Simulation summary

crystal; symmetry; functional; remark; result
tetragonal TaZrCN; #123; r2SCAN; -; formation energy -1.23 eV per atom
hexagonal TaCr4N5; #187; r2SCAN; the magnetic order is undecided; net magnetic moment 0.00 μB per atom
orthorhombic MoPb2O4F2; #41; r²SCAN+rVV10; -; "density 7.77 g/cm³; energy above competing phases 28 meV/atom; cohesive energy 4.99 eV/atom"
2H-NiAgO2; #194; r2SCAN; -; net magnetic moment 0.25 μB per atom